LDA+U gives CrTeO₆ (No. 99) a density of states within about 0.2 eV of the Fermi energy of 0.117 states/eV per atom.
revPBE gives BiAs₃Se₂Te₄ (No. 44) (lattice fixed to that of BiP₃Se₂Te₄) a density of states within about 0.2 eV of the Fermi energy of 0.537 states/eV per atom.
revPBE predicts that the hafnium vanadium oxide HfVO₄ (No. 123) (pressurized to 12 GPa) has a density of states within about 0.2 eV of the Fermi energy of 0.293 states/eV per atom, a spin polarization P close to the Fermi level of 100 % and a maximum site-projected spin moment of 1.050 μB.
PBEsol predicts that the Fe-Co-Ni compound Fe₂Co₃Ni₃ (No. 115) ((001) in-plane biaxial strain of +2.25%, no out-of-plane cell relaxation) has a density of states within about 0.2 eV of the Fermi energy of 0.778 states/eV per atom, a spin polarization P close to the Fermi level of -55.63 %, a maximum site-projected spin moment of 2.746 μB, an E_strained − E_unstrained of 15.18 meV atom⁻¹ and a mean in-plane stress σ_∥ (positive = tensile) of 9.940 GPa.
PBE+D3(BJ) gives 2H-vanadium diselenide a density of states within about 0.2 eV of the Fermi energy of 0.386 states/eV per atom, a spin polarization P close to the Fermi level of -31.94 %, a maximum site-projected spin moment of 0.831 μB and a relative energy (octahedral 1T polymorph taken as zero) of -5.19 meV atom⁻¹.
PBE gives an ultrathin sheet of hafnium tin zirconium telluride HfSnZr₂Te₈ (remark: doubtful) a density of states within about 0.2 eV of the Fermi energy of 0.288 states/eV per atom.
PBE+D3(BJ) gives the copper zinc oxide CuZnO₂ (No. 156) a density of states within about 0.2 eV of the Fermi energy of 0.652 states/eV per atom and an average v_F of 2.181 10⁵ m/s.
vdW-DF-cx predicts that Ga₄SbN₃ (No. 215) has a density of states within about 0.2 eV of the Fermi energy of 0.241 states/eV per atom, an arithmetic mean of the Voigt and Reuss shear moduli of 39.24 GPa, a Young's modulus (Voigt–Reuss–Hill average) of 104.9 GPa, a stiffness matrix element C11 of 146.9 GPa, a stiffness matrix element C12 of 87.23 GPa and a stiffness matrix element C44 of 47.13 GPa.
LDA+SOC predicts that an ultrathin sheet of Mo₂ReS₃Se₃ (remark: doubtful: the average over energy may be far from the value at the Fermi level itself, and can even change the other way) has a density of states within about 0.2 eV of the Fermi energy of 0.542 states/eV per atom.
r²SCAN predicts that the Ga-Cu-Zn compound GaCu₂Zn (No. 123) has a density of states within about 0.2 eV of the Fermi energy of 0.236 states/eV per atom and an average v_F of 12.07 10⁵ m/s.
PBE gives the gold bismuth sulfide AuBiS₂ (No. 156) a density of states within about 0.2 eV of the Fermi energy of 0.256 states/eV per atom and an average v_F of 5.158 10⁵ m/s.
PBEsol predicts that the tantalum tungsten carbide Ta₃W₂C₅ (No. 166) (shear strain of +3.6% between the [1-100] and [11-20] directions) has a density of states within about 0.2 eV of the Fermi energy of 0.335 states/eV per atom, an E_strained − E_unstrained of 9.656 meV atom⁻¹ and a stress in shear of 7.956 GPa.
PBEsol predicts that ordered ZnTe₀.₅S₀.₅ (No. 123) has a density of states within about 0.2 eV of the Fermi energy of 0.310 states/eV per atom and an average v_F of 5.602 10⁵ m/s.
LDA predicts that Hg₃SSe₂ (No. 164) (lattice fixed to that of Cd₃SSe₂) (remark: doubtful) has a density of states within about 0.2 eV of the Fermi energy of 0.437 states/eV per atom.
r²SCAN predicts that an ultrathin sheet of iron tantalum selenide FeTaSe₄ (uniaxially strained by +2.4% along a shortest lattice vector) has a density of states within about 0.2 eV of the Fermi energy of 0.247 states/eV per atom, an E_strained − E_unstrained of 5.439 meV atom⁻¹ and a uniaxial stress (tension positive) of 2.194 N/m.
LDA gives Hf₃ZrCN₃ (No. 25) a density of states within about 0.2 eV of the Fermi energy of 0.289 states/eV per atom.
LDA gives Ag₄AsBr (No. 166) a density of states within about 0.2 eV of the Fermi energy of 0.172 states/eV per atom.
PBE+D3(BJ) predicts that the vanadium platinum selenide VPt₂Se₆ (No. 12) (-3% isotropic strain within the (001) plane) has a density of states within about 0.2 eV of the Fermi energy of 0.468 states/eV per atom, a spin polarization P close to the Fermi level of 67.26 %, a maximum site-projected spin moment of 1.332 μB, an E_strained − E_unstrained of 16.31 meV atom⁻¹ and a mean in-plane stress σ_∥ (positive = tensile) of -4.215 GPa.
PBEsol gives the W-Al compound W₃Al (No. 223) a density of states within about 0.2 eV of the Fermi energy of 0.411 states/eV per atom.
optB88-vdW gives Ti4Rh5Ni (P4/mmm) (on the lattice of Ti4Co5Ni) a density of states within about 0.2 eV of the Fermi energy of 0.833 states/eV per atom.
r²SCAN predicts that the Pd-Ni-Au-Ag compound PdNiAuAg (No. 8) has a density of states within about 0.2 eV of the Fermi energy of 0.712 states/eV per atom, an average v_F of 3.763 10⁵ m/s, a spin polarization P close to the Fermi level of -57.74 % and a maximum site-projected spin moment of 0.866 μB.
SCAN gives WSe₃ (tungsten triselenide) (No. 129) (remark: doubtful) a density of states within about 0.2 eV of the Fermi energy of 0.279 states/eV per atom.
PBE predicts that the nickel indium antimonide Ni₂InSb (No. 71) (pressurized to 4 GPa) has a density of states within about 0.2 eV of the Fermi energy of 0.536 states/eV per atom and an average v_F of 4.715 10⁵ m/s.
optB86b-vdW gives the hafnium vanadium selenide HfVSe₄ (No. 12) a density of states within about 0.2 eV of the Fermi energy of 0.509 states/eV per atom, a spin polarization P close to the Fermi level of 69.19 % and a maximum site-projected spin moment of 1.181 μB.